DFT results

Task: estimate the HSE result for F6 Fe1 Li1 Rb2 (P4/mmm, no. 123).
Answer: E_f -2.82 eV per atom

Task: estimate the r²SCAN result for C1 Hf1 N1 Sc1 (R-3m, no. 166).
Answer: E_f -1.52 eV per atom

Q: What does r²SCAN give for Mg7 Pd1 (C2/m, no. 12)?
A: The E_f is -0.18 eV per atom.

Task: estimate the r2SCAN+D4 result for (C4H6N2Br)Br (P21/m, no. 11).
Answer: E_f -0.12 eV per atom

Task: estimate the GGA-PBE result for W1 Zr3 (Pm-3n, no. 223).
Answer: E_f 0.22 eV per atom

Q: What does r2SCAN+rVV10 give for Rb3(OH)3·2H2O (Pm, no. 6)?
A: The E_f is -1.34 eV per atom.

Q: What does r²SCAN give for LaWRu4Ge3 (I4mm)?
A: The E_f is -0.46 eV per atom.

Task: estimate the GGA-PBE result for Sb1 Te1 Tm1 (P4/nmm, no. 129).
Answer: E_f -1.03 eV per atom